Simulation summary

PET-OMAD-S (machine-learned potential) predicts that ordered Zn<sub>0.5</sub>Hg<sub>0.5</sub>Se<sub>0.5</sub>Te<sub>0.5</sub> [C2] has a v<sub>t</sub> (polycrystal) of 1.596 km s⁻¹ and a θ<sub>D</sub> from elastic constants of 175.4 K.
PET-OMat-S (machine-learned potential) predicts that ordered Sr<sub>2</sub>SnSb<sub>1.5</sub>P<sub>0.5</sub> [Cm] has a v<sub>t</sub> (polycrystal) of 1.588 km s⁻¹ and a θ<sub>D</sub> from elastic constants of 163.4 K.